{"compound": "orthorhombic perovskite cesium lead trichloride", "system": "wavelength: 430, thickness: 500, diameter: 20, bias: 1.2, gap: HSE06, bands: semilocal", "method": "HSE06, with r2SCAN's spin-orbit correction", "calculated bandgap of the photodiode absorber [eV]": 1.97}